Relaxed structures from a DFT study of As on Si's site at the Si core of the basal 90° Shockley partial in SiC (P63mc)

They can include metastable forms and reference structures, such as a clean host or a free molecule. Learned potentials proposed many of the starting structures, and made any amorphous part.

The defect in the dipole's cell (AsC448Si447, charge -1), relaxed in r2SCAN:
896
Lattice="19.5527 -20.1928 -1.5565 17.7566 20.1928 1.5522 0 0 12.3107" pbc="T T T"
Si 8.976 -2.386 -0.185
C 8.891 -5.503 -0.063
C 17.588 -17.966 0
Si 19.373 -17.342 0.001
C 19.456 -15.449 -0.004
Si 15.935 -14.8 -0.004
Si 21.242 -14.824 -0.007
C 15.968 -12.907 -0.007
C 21.283 -12.921 -0.011
Si 14.203 -12.279 -0.009
Si 19.51 -12.29 -0.009
Si 24.853 -12.308 -0.019
C 14.204 -10.403 -0.012
C 19.52 -10.396 -0.011
C 24.866 -10.396 -0.015
Si 12.428 -9.792 -0.015
Si 17.741 -9.768 -0.011
Si 23.085 -9.753 -0.013
Si 28.434 -9.758 -0.016
C 12.412 -7.917 -0.02
C 17.721 -7.874 -0.011
C 23.078 -7.842 -0.012
C 28.444 -7.83 -0.011
Si 8.884 -7.353 -0.036
Si 14.171 -7.285 -0.013
Si 19.49 -7.241 -0.011
Si 24.862 -7.192 -0.012
Si 30.238 -7.204 -0.015
C 14.131 -5.407 -0.01
C 19.437 -5.351 -0.012
C 24.835 -5.28 -0.01
C 30.27 -5.292 -0.014
Si 10.646 -4.888 -0.02
Si 5.41 -4.812 -0.02
Si 15.875 -4.749 -0.009
Si 21.203 -4.705 -0.014
Si 32.098 -4.702 -0.006
Si 26.627 -4.603 0.021
C 10.655 -3.056 -0.01
C 5.494 -2.925 -0.017
C 15.774 -2.858 -0.003
C 21.085 -2.81 -0.02
C 32.203 -2.815 -0.003
Si 13.989 -2.255 0.001
Si 3.794 -2.238 0.015
Si 19.267 -2.197 -0.012
Si 24.649 -2.107 -0.002
Si 30.434 -2.11 0.018
C 13.784 -0.367 0.025
C 19.052 -0.313 -0.01
C 36.025 -0.306 0.01
Si 32.555 0.347 0.025
C 26.575 -2.663 0.072
C 4.06 -0.345 0.077
C 30.832 -0.288 0.096
Si 5.935 0.244 0.126
Si 11.991 0.229 0.07
Si 27.221 0.544 0.308
Si 9.406 0.205 1.202
C 8.074 -3.027 1.363
Si 25.106 0.534 1.375
C 8.967 2.096 1.414
C 20.237 -17.98 1.543
C 22.121 -15.465 1.534
C 16.806 -15.434 1.534
Si 18.582 -14.811 1.533
Si 23.919 -14.85 1.525
C 13.323 -12.884 1.531
C 18.622 -12.913 1.53
C 23.954 -12.938 1.522
Si 16.854 -12.285 1.53
Si 22.178 -12.295 1.527
C 11.548 -10.409 1.526
C 16.859 -10.4 1.528
C 22.191 -10.393 1.527
C 27.54 -10.407 1.522
Si 9.772 -9.806 1.521
Si 15.083 -9.779 1.527
Si 20.408 -9.762 1.528
Si 25.761 -9.751 1.524
C 9.765 -7.941 1.51
C 15.063 -7.895 1.525
C 20.392 -7.862 1.528
C 25.764 -7.83 1.527
Si 11.53 -7.326 1.525
Si 16.824 -7.258 1.528
Si 22.169 -7.223 1.527
Si 27.551 -7.182 1.531
C 6.258 -5.455 1.516
C 11.51 -5.464 1.528
C 16.773 -5.372 1.529
C 22.12 -5.329 1.526
C 27.56 -5.264 1.54
Si 8.031 -4.877 1.457
Si 13.243 -4.788 1.528
Si 18.527 -4.726 1.528
Si 23.896 -4.671 1.526
Si 29.392 -4.655 1.539
C 2.895 -2.871 1.546
C 13.168 -2.897 1.539
C 18.412 -2.833 1.528
C 23.778 -2.779 1.522
Si 6.375 -2.357 1.528
Si 11.397 -2.311 1.525
Si 16.61 -2.217 1.537
Si 21.941 -2.173 1.522
Si 33.136 -2.172 1.542
C 21.69 -0.292 1.517
Si 19.893 0.328 1.531
C 14.379 2.177 1.547
C 19.719 2.221 1.535
C 24.906 2.385 1.537
Si 5.182 2.797 1.548
Si 10.752 2.758 1.515
Si 16.151 2.821 1.541
Si 21.464 2.866 1.53
Si 31.856 2.886 1.55
C 5.249 4.699 1.538
C 10.687 4.66 1.53
C 16.065 4.712 1.539
C 21.391 4.751 1.538
Si 7.056 5.309 1.51
Si 12.468 5.316 1.538
Si 17.836 5.355 1.538
Si 23.143 5.405 1.543
Si 28.42 5.459 1.548
C 7.078 7.231 1.527
C 12.443 7.226 1.54
C 17.796 7.25 1.54
C 23.114 7.285 1.542
C 28.422 7.325 1.544
Si 10.654 7.855 1.538
Si 16.012 7.869 1.541
Si 21.339 7.888 1.54
Si 26.648 7.918 1.545
C 10.658 9.772 1.542
C 16.007 9.763 1.544
C 21.327 9.766 1.54
C 26.642 9.78 1.536
Si 14.23 10.401 1.544
Si 19.557 10.396 1.542
Si 24.867 10.384 1.537
C 14.254 12.305 1.549
C 19.573 12.287 1.546
C 24.866 12.252 1.534
Si 16.042 12.928 1.549
Si 21.348 12.899 1.542
C 21.392 14.781 1.545
C 29.467 -2.768 1.55
Si 27.678 -2.082 1.594
C 11.156 -0.421 1.591
C 1.353 -0.317 1.562
C 16.39 -0.332 1.553
C 33.425 -0.286 1.553
Si 3.156 0.303 1.575
Si 14.57 0.284 1.58
Si 35.194 0.332 1.556
Si 29.975 0.378 1.559
C 3.356 2.195 1.557
C 30.082 2.282 1.563
Si 26.656 2.991 1.588
C 31.919 4.776 1.55
C 26.658 4.85 1.567
C 16.101 14.82 1.554
Si 17.896 15.449 1.553
C 18.014 17.344 1.562
Si 16.264 17.992 1.563
C 28.182 -0.235 1.709
C 6.748 -0.522 1.762
C 8.28 -0.527 2.473
Si 8.81 -2.357 2.906
Si 8.883 -7.34 3.044
C 8.88 -5.479 3.02
Si 10.619 -4.832 3.049
Si 24.686 -2.114 3.03
C 24.407 -0.234 2.976
Si 22.555 0.36 3.033
Si 7.941 2.72 2.974
C 7.954 4.643 3.027
C 17.576 -17.966 3.078
Si 19.365 -17.343 3.078
C 19.452 -15.449 3.073
Si 15.945 -14.786 3.073
Si 21.239 -14.823 3.071
C 15.975 -12.899 3.071
C 21.282 -12.92 3.067
Si 14.205 -12.281 3.071
Si 19.509 -12.289 3.069
Si 24.855 -12.31 3.059
C 14.206 -10.406 3.067
C 19.52 -10.397 3.068
C 24.867 -10.398 3.063
Si 12.431 -9.796 3.064
Si 17.74 -9.769 3.068
Si 23.085 -9.755 3.065
Si 28.433 -9.757 3.063
C 12.418 -7.927 3.059
C 17.72 -7.875 3.067
C 23.077 -7.844 3.066
C 28.444 -7.83 3.071
Si 14.174 -7.286 3.062
Si 19.489 -7.242 3.067
Si 24.861 -7.196 3.065
Si 30.238 -7.205 3.078
C 14.134 -5.407 3.063
C 19.435 -5.353 3.067
C 24.834 -5.287 3.063
C 30.268 -5.292 3.09
Si 5.411 -4.817 3.066
Si 15.875 -4.748 3.068
Si 21.201 -4.707 3.064
Si 32.094 -4.697 3.079
Si 26.626 -4.615 3.067
C 5.5 -2.94 3.075
C 10.577 -2.937 3.055
C 15.77 -2.854 3.074
C 21.08 -2.815 3.061
C 32.193 -2.803 3.089
C 26.576 -2.685 3.062
Si 3.789 -2.247 3.085
Si 13.98 -2.248 3.083
Si 19.264 -2.199 3.067
Si 30.421 -2.108 3.087
C 13.698 -0.366 3.137
C 3.977 -0.349 3.118
C 19.043 -0.315 3.064
C 36.029 -0.304 3.104
C 30.832 -0.247 3.072
Si 0.518 0.32 3.111
Si 17.246 0.311 3.08
Si 32.579 0.355 3.079
C 6.07 2.132 3.071
C 11.661 2.12 3.086
C 17.066 2.204 3.077
C 22.348 2.248 3.07
C 32.711 2.253 3.089
C 27.521 2.378 3.134
Si 2.489 2.831 3.099
Si 13.451 2.782 3.087
Si 18.821 2.843 3.072
Si 24.067 2.929 3.086
Si 34.485 2.867 3.088
Si 29.273 2.993 3.094
C 13.375 4.681 3.079
C 18.736 4.73 3.075
C 24.024 4.803 3.09
C 29.295 4.85 3.083
Si 9.758 5.28 3.065
Si 15.155 5.335 3.079
Si 20.497 5.374 3.075
Si 25.778 5.446 3.098
Si 31.066 5.431 3.087
C 9.758 7.209 3.075
C 15.121 7.238 3.08
C 20.459 7.263 3.078
C 25.765 7.315 3.086
Si 7.978 7.865 3.07
Si 13.333 7.86 3.081
Si 18.681 7.878 3.078
Si 23.991 7.905 3.08
Si 29.307 7.918 3.083
C 13.332 9.765 3.084
C 18.671 9.765 3.081
C 23.982 9.773 3.077
Si 11.554 10.42 3.082
Si 16.898 10.398 3.083
Si 22.21 10.391 3.079
C 11.572 12.341 3.087
C 16.921 12.296 3.087
C 22.217 12.272 3.08
Si 13.371 12.948 3.089
Si 18.701 12.918 3.086
Si 23.991 12.869 3.073
C 13.421 14.842 3.094
C 18.757 14.806 3.09
Si 20.542 15.428 3.087
Si 15.23 15.465 3.094
C 15.347 17.359 3.102
Si 18.917 17.979 3.102
Si 5.768 0.241 3.15
Si 11.82 0.219 3.186
Si 27.879 0.563 3.418
Si 8.341 0.214 4.295
C 8.06 -3.007 4.497
Si 29.963 0.54 4.505
C 8.796 2.082 4.504
C 20.23 -17.979 4.617
Si 22.036 -17.36 4.617
C 22.118 -15.464 4.608
C 16.801 -15.437 4.614
Si 18.579 -14.813 4.613
Si 23.918 -14.849 4.6
C 13.32 -12.892 4.61
C 18.621 -12.915 4.609
C 23.953 -12.937 4.598
Si 16.854 -12.285 4.61
Si 22.177 -12.295 4.604
C 11.549 -10.41 4.602
C 16.859 -10.399 4.608
C 22.191 -10.394 4.604
C 27.539 -10.409 4.599
Si 9.773 -9.808 4.596
Si 15.083 -9.778 4.606
Si 20.408 -9.762 4.606
Si 25.761 -9.751 4.602
C 9.766 -7.944 4.583
C 15.062 -7.892 4.604
C 20.393 -7.86 4.605
C 25.762 -7.829 4.605
Si 11.529 -7.324 4.588
Si 16.824 -7.258 4.605
Si 22.171 -7.222 4.604
Si 27.546 -7.176 4.61
C 6.259 -5.461 4.598
C 11.508 -5.459 4.581
C 16.772 -5.372 4.606
C 22.126 -5.325 4.603
C 27.537 -5.245 4.619
Si 8.022 -4.868 4.556
Si 13.249 -4.799 4.602
Si 18.527 -4.727 4.606
Si 23.905 -4.666 4.599
Si 29.342 -4.601 4.613
C 2.897 -2.866 4.627
C 13.183 -2.919 4.611
C 18.411 -2.834 4.606
C 23.808 -2.765 4.586
C 29.34 -2.63 4.616
Si 11.417 -2.365 4.625
Si 6.379 -2.298 4.611
Si 16.612 -2.218 4.612
Si 21.951 -2.17 4.592
Si 33.132 -2.173 4.623
C 16.403 -0.332 4.618
C 21.69 -0.292 4.566
C 33.37 -0.283 4.638
Si 14.595 0.286 4.637
Si 19.89 0.328 4.592
Si 35.165 0.335 4.637
Si 25.11 0.388 4.577
C 3.37 2.189 4.642
C 14.395 2.18 4.621
C 19.713 2.22 4.608
C 24.948 2.287 4.617
C 30.133 2.392 4.628
Si 10.682 2.685 4.599
Si 5.202 2.783 4.632
Si 16.159 2.824 4.617
Si 21.456 2.865 4.605
Si 31.885 2.931 4.63
C 10.654 4.62 4.61
C 5.256 4.688 4.618
C 16.069 4.714 4.616
C 21.387 4.752 4.612
C 26.655 4.838 4.637
C 31.937 4.806 4.625
Si 7.063 5.296 4.589
Si 12.451 5.296 4.615
Si 17.838 5.356 4.615
Si 23.135 5.418 4.616
Si 28.42 5.447 4.631
C 7.08 7.223 4.605
C 12.435 7.215 4.617
C 17.797 7.251 4.617
C 23.11 7.294 4.617
C 28.422 7.318 4.622
Si 10.652 7.856 4.615
Si 16.013 7.87 4.618
Si 21.337 7.891 4.617
Si 26.648 7.918 4.62
C 10.658 9.773 4.619
C 16.007 9.764 4.621
C 21.326 9.768 4.618
C 26.643 9.779 4.612
Si 14.23 10.403 4.622
Si 19.556 10.397 4.62
Si 24.868 10.386 4.614
C 14.254 12.308 4.627
C 19.572 12.286 4.624
C 24.867 12.257 4.611
Si 16.043 12.929 4.627
Si 21.347 12.898 4.621
C 16.102 14.822 4.632
C 21.391 14.779 4.624
Si 17.896 15.45 4.631
C 18.015 17.347 4.641
Si 16.265 17.994 4.642
Si 27.378 -2.06 4.66
C 6.598 -0.402 4.691
C 1.37 -0.318 4.658
Si 3.185 0.298 4.677
Si 26.662 2.975 4.659
C 11.026 -0.535 4.835
C 26.881 -0.23 4.76
C 9.485 -0.555 5.513
Si 8.976 -2.386 5.971
Si 21.24 -14.825 6.149
C 15.968 -12.908 6.148
C 21.282 -12.922 6.145
Si 14.202 -12.281 6.148
Si 19.509 -12.29 6.147
Si 24.852 -12.308 6.137
C 14.203 -10.404 6.144
C 19.52 -10.397 6.145
C 24.866 -10.397 6.141
Si 12.428 -9.793 6.141
Si 17.741 -9.768 6.146
Si 23.084 -9.755 6.143
Si 28.433 -9.758 6.139
C 12.412 -7.917 6.136
C 17.721 -7.874 6.144
C 23.076 -7.845 6.143
C 28.443 -7.831 6.145
Si 8.884 -7.353 6.119
Si 14.171 -7.285 6.142
Si 19.49 -7.241 6.144
Si 24.858 -7.196 6.144
Si 30.236 -7.203 6.14
C 8.891 -5.504 6.092
C 14.131 -5.407 6.145
C 19.437 -5.351 6.144
C 24.828 -5.288 6.146
C 30.263 -5.288 6.139
Si 10.646 -4.888 6.136
Si 5.411 -4.812 6.135
Si 15.875 -4.749 6.146
Si 21.202 -4.705 6.141
Si 32.083 -4.688 6.149
C 10.655 -3.056 6.146
C 5.495 -2.926 6.139
C 21.085 -2.81 6.135
C 32.165 -2.784 6.15
Si 19.266 -2.197 6.143
Si 30.373 -2.098 6.144
C 19.051 -0.312 6.143
C 24.226 -0.261 6.086
C 30.637 -0.211 6.122
Si 22.485 0.352 6.116
C 11.688 2.121 6.141
C 22.333 2.248 6.138
Si 7.953 2.724 6.092
Si 24.053 2.937 6.137
C 7.958 4.646 6.127
C 24.02 4.809 6.146
Si 9.758 5.284 6.145
Si 7.978 7.865 6.147
C 17.574 -17.968 6.155
Si 19.365 -17.345 6.157
C 19.452 -15.451 6.152
Si 15.932 -14.801 6.153
Si 26.618 -4.619 6.176
C 15.774 -2.858 6.152
C 26.557 -2.693 6.226
Si 13.99 -2.255 6.156
Si 3.795 -2.238 6.171
Si 24.64 -2.113 6.154
C 13.784 -0.367 6.18
C 4.062 -0.345 6.234
C 36.011 -0.305 6.172
Si 11.991 0.228 6.225
Si 0.5 0.322 6.181
Si 17.24 0.31 6.16
Si 32.487 0.368 6.151
C 6.101 2.141 6.187
C 17.064 2.203 6.158
C 32.694 2.253 6.169
C 27.498 2.364 6.214
Si 13.464 2.794 6.151
Si 18.822 2.841 6.152
Si 34.475 2.862 6.17
Si 29.259 2.95 6.178
C 13.38 4.687 6.154
C 18.737 4.729 6.154
C 29.285 4.824 6.169
Si 15.159 5.338 6.154
Si 20.498 5.373 6.153
Si 31.057 5.418 6.166
Si 25.776 5.456 6.164
C 9.758 7.211 6.152
C 15.122 7.239 6.156
C 20.46 7.263 6.156
C 25.762 7.321 6.157
Si 13.333 7.859 6.155
Si 18.682 7.878 6.157
Si 23.989 7.907 6.156
Si 29.307 7.918 6.16
C 13.334 9.763 6.159
C 18.671 9.765 6.159
C 23.981 9.774 6.154
Si 11.556 10.415 6.16
Si 16.898 10.398 6.161
Si 22.21 10.392 6.157
C 11.577 12.331 6.165
C 16.921 12.296 6.165
C 22.217 12.271 6.158
Si 13.371 12.949 6.167
Si 18.701 12.918 6.164
Si 23.991 12.866 6.152
C 13.422 14.846 6.173
C 18.758 14.808 6.169
Si 20.542 15.43 6.166
Si 15.229 15.466 6.172
C 15.342 17.363 6.179
Si 18.919 17.98 6.183
Si 5.936 0.244 6.282
Si 27.149 0.54 6.482
Si 9.407 0.205 7.357
C 8.075 -3.027 7.519
Si 25.073 0.542 7.545
Si 8.031 -4.877 7.612
C 8.968 2.096 7.569
C 20.233 -17.981 7.696
C 22.119 -15.466 7.689
C 16.801 -15.438 7.691
Si 23.919 -14.85 7.68
Si 18.578 -14.813 7.689
C 13.322 -12.888 7.687
C 18.621 -12.915 7.686
C 23.953 -12.938 7.678
Si 16.852 -12.287 7.686
Si 22.177 -12.295 7.683
C 11.548 -10.41 7.681
C 16.859 -10.401 7.684
C 22.191 -10.394 7.683
C 27.54 -10.407 7.678
Si 9.772 -9.808 7.677
Si 15.083 -9.78 7.683
Si 20.408 -9.763 7.684
Si 25.761 -9.752 7.68
C 9.765 -7.942 7.665
C 15.063 -7.895 7.68
C 20.392 -7.862 7.683
C 25.763 -7.831 7.682
Si 11.53 -7.326 7.68
Si 16.824 -7.258 7.683
Si 22.168 -7.224 7.682
Si 27.55 -7.184 7.687
C 6.259 -5.455 7.672
C 11.51 -5.464 7.683
C 16.773 -5.372 7.684
C 22.119 -5.33 7.681
C 27.557 -5.267 7.697
Si 13.243 -4.788 7.683
Si 18.528 -4.726 7.683
Si 23.894 -4.673 7.682
Si 29.385 -4.652 7.692
C 2.894 -2.871 7.7
C 13.169 -2.897 7.695
C 18.412 -2.833 7.683
C 23.773 -2.781 7.679
C 29.449 -2.758 7.7
Si 6.376 -2.358 7.684
Si 11.398 -2.311 7.68
Si 16.611 -2.217 7.692
Si 21.939 -2.172 7.679
Si 33.115 -2.176 7.697
Si 27.646 -2.091 7.738
C 11.156 -0.421 7.747
C 1.351 -0.318 7.716
C 16.39 -0.331 7.709
C 21.682 -0.291 7.671
C 33.341 -0.284 7.692
Si 3.155 0.303 7.73
Si 14.57 0.284 7.735
Si 19.889 0.329 7.686
Si 35.15 0.333 7.701
Si 29.89 0.41 7.729
C 3.355 2.194 7.712
C 14.38 2.177 7.703
C 19.718 2.221 7.689
C 30.071 2.294 7.712
C 24.885 2.392 7.685
Si 5.182 2.797 7.703
Si 10.752 2.758 7.67
Si 16.152 2.821 7.697
Si 21.464 2.866 7.685
Si 31.843 2.89 7.708
Si 26.623 3.028 7.729
C 5.249 4.698 7.693
C 10.687 4.66 7.686
C 16.065 4.712 7.694
C 21.391 4.751 7.692
C 31.916 4.777 7.707
C 26.651 4.875 7.705
Si 7.056 5.309 7.665
Si 12.468 5.316 7.693
Si 17.836 5.355 7.693
Si 23.143 5.406 7.696
Si 28.42 5.458 7.703
C 7.077 7.231 7.683
C 12.443 7.226 7.695
C 17.796 7.25 7.695
C 23.115 7.287 7.696
C 28.423 7.326 7.698
Si 10.654 7.855 7.693
Si 16.012 7.869 7.697
Si 21.34 7.888 7.695
Si 26.648 7.917 7.698
C 10.658 9.772 7.698
C 16.007 9.763 7.699
C 21.327 9.766 7.696
C 26.642 9.779 7.691
Si 14.23 10.402 7.7
Si 19.558 10.396 7.698
Si 24.866 10.384 7.693
C 14.254 12.306 7.704
C 19.573 12.286 7.701
C 24.866 12.252 7.689
Si 16.042 12.929 7.704
Si 21.348 12.899 7.698
C 16.1 14.822 7.71
C 21.392 14.781 7.701
Si 17.895 15.45 7.709
C 18.01 17.346 7.718
Si 16.259 17.994 7.719
C 28.128 -0.25 7.823
C 6.749 -0.522 7.917
C 8.28 -0.527 8.629
Si 8.811 -2.357 9.062
C 24.382 -0.237 9.136
Si 7.941 2.72 9.129
C 17.576 -17.968 9.232
Si 19.365 -17.344 9.233
C 19.451 -15.45 9.229
Si 15.939 -14.794 9.23
Si 21.239 -14.823 9.226
C 15.972 -12.905 9.226
C 21.281 -12.921 9.222
Si 14.204 -12.283 9.226
Si 19.508 -12.29 9.224
Si 24.855 -12.31 9.214
C 14.205 -10.407 9.223
C 19.52 -10.397 9.223
C 24.867 -10.398 9.219
Si 12.431 -9.797 9.219
Si 17.74 -9.769 9.223
Si 23.085 -9.755 9.221
Si 28.433 -9.757 9.219
C 12.418 -7.927 9.214
C 17.72 -7.876 9.222
C 23.078 -7.844 9.221
C 28.443 -7.829 9.227
Si 8.883 -7.34 9.2
Si 14.173 -7.286 9.218
Si 19.489 -7.242 9.222
Si 24.861 -7.195 9.221
Si 30.237 -7.203 9.233
C 8.88 -5.479 9.175
C 14.134 -5.408 9.218
C 19.435 -5.352 9.222
C 24.834 -5.286 9.219
C 30.266 -5.288 9.244
Si 5.411 -4.818 9.221
Si 10.619 -4.832 9.204
Si 15.875 -4.747 9.223
Si 21.201 -4.706 9.22
Si 32.093 -4.702 9.235
Si 26.626 -4.612 9.225
C 5.5 -2.94 9.23
C 10.577 -2.937 9.211
C 15.771 -2.854 9.229
C 21.079 -2.814 9.218
C 32.188 -2.811 9.244
C 26.572 -2.681 9.221
Si 3.788 -2.248 9.24
Si 13.981 -2.249 9.238
Si 19.264 -2.198 9.223
Si 24.679 -2.112 9.187
Si 30.412 -2.126 9.248
C 19.043 -0.315 9.221
C 30.785 -0.261 9.222
C 36.008 -0.304 9.244
Si 17.246 0.311 9.236
Si 22.545 0.359 9.19
C 6.07 2.132 9.226
C 11.661 2.12 9.241
C 17.066 2.204 9.233
C 22.344 2.248 9.226
C 32.697 2.248 9.247
Si 13.452 2.782 9.243
Si 18.822 2.843 9.228
Si 24.063 2.935 9.242
Si 34.476 2.863 9.246
Si 29.24 2.963 9.243
C 7.954 4.643 9.182
C 13.376 4.681 9.234
C 18.738 4.731 9.231
C 24.024 4.807 9.246
C 29.29 4.84 9.239
Si 9.758 5.28 9.22
Si 15.156 5.335 9.235
Si 20.499 5.374 9.231
Si 31.058 5.424 9.244
C 9.758 7.209 9.23
C 15.121 7.238 9.235
C 20.461 7.263 9.233
C 25.764 7.318 9.24
Si 7.978 7.865 9.225
Si 13.332 7.86 9.236
Si 18.682 7.878 9.234
Si 23.991 7.906 9.236
Si 29.308 7.916 9.238
C 13.332 9.765 9.238
C 18.672 9.765 9.236
C 23.981 9.773 9.232
Si 11.553 10.42 9.237
Si 16.899 10.398 9.238
Si 22.21 10.391 9.234
C 11.57 12.343 9.242
C 16.921 12.296 9.241
C 22.217 12.272 9.236
Si 18.701 12.918 9.241
Si 23.991 12.869 9.228
Si 13.369 12.95 9.241
C 13.416 14.847 9.244
C 18.757 14.807 9.245
Si 20.542 15.428 9.242
Si 15.224 15.467 9.248
C 13.699 -0.366 9.293
C 3.977 -0.35 9.271
Si 5.768 0.241 9.305
Si 11.821 0.22 9.341
Si 0.506 0.32 9.258
Si 32.539 0.356 9.252
C 27.46 2.45 9.263
Si 2.486 2.83 9.254
Si 25.778 5.449 9.251
C 15.331 17.364 9.253
Si 18.915 17.979 9.257
Si 27.761 0.639 9.432
Si 8.341 0.214 10.45
C 9.766 -7.944 10.738
Si 11.529 -7.324 10.744
C 11.508 -5.459 10.737
Si 8.022 -4.868 10.711
C 8.06 -3.007 10.652
C 23.809 -2.764 10.744
Si 21.952 -2.169 10.749
C 21.688 -0.291 10.726
Si 25.111 0.396 10.724
As 29.757 0.475 10.727
C 8.796 2.082 10.659
Si 7.063 5.296 10.744
C 20.234 -17.979 10.771
Si 22.038 -17.359 10.772
C 22.12 -15.464 10.763
C 16.803 -15.439 10.769
Si 18.581 -14.813 10.768
Si 23.918 -14.848 10.755
C 13.32 -12.893 10.765
C 18.621 -12.915 10.764
C 23.953 -12.937 10.754
Si 16.853 -12.286 10.765
Si 22.177 -12.294 10.759
C 11.549 -10.411 10.758
C 16.859 -10.4 10.762
C 22.191 -10.393 10.76
C 27.539 -10.408 10.755
Si 9.773 -9.809 10.752
Si 15.083 -9.778 10.76
Si 20.409 -9.761 10.761
Si 25.762 -9.75 10.758
C 15.062 -7.892 10.759
C 20.394 -7.86 10.761
C 25.763 -7.826 10.76
Si 16.824 -7.258 10.761
Si 22.171 -7.221 10.76
Si 27.548 -7.171 10.766
C 6.259 -5.462 10.753
C 16.772 -5.372 10.762
C 22.127 -5.324 10.759
C 27.541 -5.237 10.776
Si 13.249 -4.799 10.757
Si 18.527 -4.726 10.761
Si 23.906 -4.664 10.756
Si 29.349 -4.595 10.775
C 2.896 -2.866 10.78
C 13.183 -2.919 10.766
C 18.411 -2.834 10.762
C 29.355 -2.623 10.786
Si 11.416 -2.365 10.78
Si 6.379 -2.299 10.766
Si 16.612 -2.218 10.768
Si 33.137 -2.181 10.778
Si 27.395 -2.032 10.807
C 6.597 -0.402 10.846
C 1.366 -0.318 10.805
C 16.403 -0.332 10.774
C 33.378 -0.29 10.785
Si 3.183 0.298 10.828
Si 14.595 0.286 10.793
Si 19.89 0.328 10.75
Si 35.166 0.332 10.788
C 3.37 2.189 10.795
C 14.395 2.18 10.776
C 19.714 2.221 10.765
C 24.937 2.291 10.776
C 30.109 2.393 10.786
Si 10.682 2.685 10.754
Si 5.202 2.783 10.787
Si 16.159 2.824 10.772
Si 21.458 2.865 10.763
Si 31.876 2.912 10.79
Si 26.641 2.998 10.81
C 10.654 4.62 10.765
C 5.256 4.688 10.773
C 16.07 4.714 10.772
C 21.389 4.752 10.769
C 31.928 4.792 10.784
C 26.652 4.853 10.798
Si 12.451 5.296 10.77
Si 17.839 5.356 10.771
Si 23.138 5.418 10.774
Si 28.421 5.445 10.784
C 7.08 7.223 10.76
C 12.435 7.215 10.772
C 17.798 7.251 10.773
C 23.111 7.294 10.774
C 28.423 7.318 10.778
Si 10.652 7.856 10.77
Si 16.013 7.869 10.774
Si 21.338 7.891 10.773
Si 26.649 7.914 10.778
C 10.658 9.773 10.774
C 16.007 9.763 10.776
C 21.326 9.768 10.773
C 26.642 9.777 10.769
Si 14.231 10.403 10.776
Si 19.556 10.396 10.775
Si 24.868 10.385 10.77
C 14.254 12.307 10.779
C 19.572 12.286 10.779
C 24.867 12.256 10.766
Si 16.042 12.929 10.78
Si 21.347 12.898 10.776
C 16.1 14.822 10.784
C 21.391 14.779 10.779
Si 17.895 15.45 10.785
C 18.01 17.348 10.793
Si 16.258 17.993 10.794
C 26.887 -0.197 10.87
C 11.025 -0.535 10.991
C 9.484 -0.555 11.669
C 24.237 -0.257 12.239
Si 7.952 2.724 12.247
Si 0.506 0.321 12.333
Si 17.24 0.31 12.316
Si 22.494 0.353 12.273
C 6.1 2.141 12.342
C 11.688 2.121 12.297
C 17.064 2.203 12.313
C 22.338 2.248 12.299
C 32.705 2.244 12.325
Si 13.464 2.794 12.306
Si 18.822 2.841 12.308
Si 24.059 2.935 12.3
Si 34.481 2.86 12.326
Si 29.256 2.954 12.346
C 7.958 4.646 12.282
C 13.38 4.688 12.309
C 18.737 4.729 12.31
C 24.022 4.807 12.307
C 29.287 4.826 12.328
Si 9.758 5.284 12.3
Si 15.159 5.338 12.309
Si 20.498 5.372 12.309
Si 25.779 5.449 12.331
Si 31.058 5.418 12.322
C 9.758 7.211 12.307
C 15.122 7.239 12.312
C 20.46 7.262 12.311
C 25.764 7.316 12.32
Si 7.978 7.865 12.302
Si 13.334 7.859 12.31
Si 18.682 7.878 12.312
Si 23.991 7.905 12.314
Si 29.307 7.917 12.315
C 13.334 9.763 12.314
C 18.671 9.765 12.314
C 23.981 9.773 12.31
Si 11.556 10.415 12.314
Si 16.898 10.398 12.316
Si 22.21 10.391 12.312
C 11.577 12.33 12.319
C 16.92 12.296 12.319
C 22.217 12.271 12.313
Si 13.373 12.944 12.32
Si 18.701 12.918 12.318
Si 23.992 12.866 12.307
C 13.426 14.836 12.324
C 18.757 14.808 12.322
Si 20.542 15.43 12.321
Si 15.23 15.463 12.326
C 15.347 17.359 12.332
Si 18.918 17.98 12.336
C 27.502 2.376 12.36
